Simulation summary

PBEsol predicts that HfAuZn2 (F-43m) (remark: without LO-TO splitting) has a top optical phonon of 165 cm⁻¹.